DFT results

1. InGaZnO4 (R3m) doped with beryllium to 7.7×10²⁰ atoms/cm³ (6.25% of the zinc sites), crystalline, separate Ga and Zn layers, periodic dopants (q = 0), cell fixed to the undoped r2SCAN lattice: r²SCAN (remark: not checked against measurements) mean linear lattice strain if the cell were freed -0.266 %, lattice strain along c if the cell were freed -0.466 %, lattice strain perpendicular to c if the cell were freed -0.166 %, linear lattice strain per dopant density -3.47 Å³, calculated change in the band gap from the dopants' lattice strain alone 0.036 eV